First-principles data

[PBE0-D3(BJ)//ωB97X-D3(BJ)] gas-phase dissociation AlMe2(iBu) → AlMe2 + iBu (remark: not checked against measurements): dissociation energy at 0 K = 3.19 eV
[optB88-vdW//rev-vdW-DF2] *RhCl(PF3) → *Rh(PF3) + *Cl over Rh(111) (remark: this method puts whole depositions too far uphill): reaction energy at infinite separation of the adsorbed species = 0.30 eV